Simulation summary

| compound | case | method | remark | result |
|---|---|---|---|---|
| F_O defect in a-In-Ga-Zn-O with a cation ratio of In:Ga:Zn = 1:2:1 | site average, E_F at the conduction-band edge, referenced to ½F₂ and ½O₂ | r2SCAN meta-GGA | a learned potential made the glass; not checked against measurements | formation energy in charge state +1 -0.99 eV |
| Al(N(CH₃)₂)2Cp adsorbate on the (110) face of NiAl terminated by aluminum and nickel | - | r²SCAN+rVV10//rev-vdW-DF2 | the same calculation in rev-vdW-DF2 missed its lab check | energy of formation from gaseous Al(N(CH₃)₂)2Cp -2.69 eV; formation energy relative to Al(s), CH₄(g), NH₃(g) and H₂(g) 7.76 eV |